With transition-state theory on rev-vdW-DF2//r²SCAN+rVV10, we obtain for MoO2Cl2 adsorbed on a full inhibitor layer of iodoethane (bound by EtI → C2H5* + I*; 1.7 per nm²) on clean (100) surface of TiN (1.78 nm² of surface per supercell) (remark: not checked against measurements; with estimated vibrations) a molecular desorption activation energy from the local Arrhenius slope at 400 °C of 3.06 eV, a log10 k$_{des}$ (k$_{des}$ in s⁻¹) for desorption of the intact molecule at 250 °C of -10.4, a log10 k$_{des}$ (k$_{des}$ in s⁻¹) for desorption of the intact molecule at 400 °C of -3.8 and a log10 k$_{des}$ (k$_{des}$ in s⁻¹) for desorption of the intact molecule at 550 °C of 0.4.
Calculations on MoCl5 adsorbed on a full inhibitor layer of 3-hexyne (bound by hexyne + H* → C6H11*; 2.8 per nm²) on wurtzite-structure (B4) CoO(0001) with 5.7 bridging OH per nm², standing in for the native oxide of cobalt (1.40 nm² of surface per supercell) with transition-state theory on HSE06-D3(BJ)//r²SCAN+rVV10 (remark: not checked against measurements; its electronic state is in doubt; the adsorbed precursor is ionized, so this holds only at about one per cell; with estimated vibrations) yield a molecular desorption activation energy from the local Arrhenius slope at 400 °C of 0.46 eV, a log10 k$_{des}$ (k$_{des}$ in s⁻¹) for desorption of the intact molecule at 250 °C of 12.1 and a log10 k$_{des}$ (k$_{des}$ in s⁻¹) for desorption of the intact molecule at 400 °C of 13.1.
With transition-state theory on optB88-vdW//r²SCAN+rVV10, we obtain for bis(ethylcyclopentadienyl)ruthenium adsorbed on Co(0001), with a full layer of H in fcc hollows (0.84 nm² cell) (remark: not checked against measurements; another reaction may be faster; crowded by its periodic images) a molecular desorption activation energy from the local Arrhenius slope at 250 °C of 1.09 eV, a log10 k$_{des}$ (k$_{des}$ in s⁻¹) for desorption of the intact molecule at 150 °C of 4.1, a log10 k$_{des}$ (k$_{des}$ in s⁻¹) for desorption of the intact molecule at 250 °C of 6.6, a log10 k$_{des}$ (k$_{des}$ in s⁻¹) for desorption of the intact molecule at 350 °C of 8.2 and a log10 k$_{des}$ (k$_{des}$ in s⁻¹) for desorption of the intact molecule at 450 °C of 9.4.
With transition-state theory on rev-vdW-DF2//r²SCAN+rVV10, we obtain for tris(acetylacetonato)ruthenium adsorbed on pristine Ru(0001) (1.57 nm² of surface per supercell) (remark: this method missed its lab check on desorption; crowded by its periodic images; the adsorbed molecule has a nearly broken bond) a molecular desorption activation energy from the local Arrhenius slope at 250 °C of 4.10 eV, a log10 k$_{des}$ (k$_{des}$ in s⁻¹) for desorption of the intact molecule at 150 °C of -26.0, a log10 k$_{des}$ (k$_{des}$ in s⁻¹) for desorption of the intact molecule at 250 °C of -16.6, a log10 k$_{des}$ (k$_{des}$ in s⁻¹) for desorption of the intact molecule at 350 °C of -10.3 and a log10 k$_{des}$ (k$_{des}$ in s⁻¹) for desorption of the intact molecule at 450 °C of -5.7.